Calculated properties

formula & system & functional & remark & result \\
\hline
SiH$_{4}$ on the (321) surface of molybdenum precovered with 7.2 bromine atoms per nm² & slab area 1.11 × 10⁻¹⁴ cm² per cell & rev-vdW-DF2 & this method missed its lab check on clean surfaces; an adsorbed state may be short-lived; it may split as it lands & E$_{ads}$ (negative if bound) -0.31 eV \\
amorphous ternary oxide containing gallium and zinc in a mole ratio of 2 to 1 & Zn atom (bonded to 4 O; 2.63 Å from the defect) at an O vacancy with one H 4.1 Å away (charge -1; as H on metal; the missing O was bonded to 2 Ga and 1 Zn; the metals nearest to the vacant site are Zn at 1.3 Å, Ga at 1.4 Å, Ga at 2.5 Å, Ga at 3.3 Å and Ga at 3.7 Å) & r²SCAN & not checked against measurements; a learned potential made the glass; metals trap two of the electrons; includes a lasting rearrangement of the glass; without the cell's charged background, about 0.2 eV higher per unit of positive charge; with the core hole its sign may differ & initial-state ΔBE(Zn 1s) vs. the Zn mean in the defect-free film 0.04 eV; change in the atom's initial-state Zn 1s binding energy on introducing the defect 0.08 eV \\
amorphous ternary oxide containing indium and zinc in a mole ratio of 1 to 3 & Zn atom (bonded to 4 O; 3.99 Å from the defect) (the higher in shift of 2 such) at an O vacancy with one H 3.0 Å away (charge -1; as H on metal; the missing O was bonded to 1 In and 3 Zn; the metals nearest to the vacant site are Zn at 1.4 Å, Zn at 1.5 Å, In at 2.1 Å, Zn at 2.5 Å and Zn at 3.2 Å) & r²SCAN & not checked against measurements; a learned potential made the glass; it may ionize in a larger cell; metals trap two of the electrons, and in HSE06 such forms are almost never as stable as charge +1; without the cell's charged background, about 0.2 eV higher per unit of positive charge; with the core hole its sign may differ & initial-state ΔBE(Zn 1s) vs. the Zn mean in the defect-free film 0.05 eV; change in the atom's initial-state Zn 1s binding energy on introducing the defect -0.07 eV \\
bare Pt(111) surface & ordered monolayer of the phosphonic acid C8H19O3P (R-PO(OH)2 → RPO3* + H2, R = octyl), 4.28 × 10¹⁴ molecules/cm², 2 per cell & rev-vdW-DF2 & not checked against measurements & reaction energy per molecule relative to the uncoated surface and gas-phase molecules (negative = favorable) -0.44 eV; energy change per unit area on reaction of the gas with the uncoated surface (negative if energy is released) -1.9 eV/nm²; surface work function prior to functionalisation 5.99 eV \\